Simulation summary

Calculations on a surface Al atom (bonded to F and 3 N; 1.7 Å below the adsorbate-free surface's top heavy atom; one of 3 alike) beside intact adsorbed pyridine on AlN(0001) with 0.75 F per top-layer Al atom (at a coverage of 1.00/nm²) with r2SCAN ΔSCF on r2SCAN+rVV10 geometries (remark: its lab check passed, but had no case like this; the slab has an unscreened polarization field; a bond of the surface opens) yield a final-state (screening) contribution to the Al 2p3/2 binding energy shift from the substrate line of 0.39 eV.